Computed values

Task: estimate the DFT-HSE06 result for a C dangling bond (backed by three C, a C on a Si site of the top layer) with added SH near the interface of SiO2 on the polar faces of 4H-SiC (model 4) (1.1 Å into the 4H-SiC from interface 1, the Si face, (0001), of 4H-SiC against SiO2) (remark: one site in one model; one charge is only metastable; a lower structure may be missing; its depth differs with its charge; this method missed its lab check).
Answer: (+1/0) charge transition level above the VBM of 4H-SiC -0.12 eV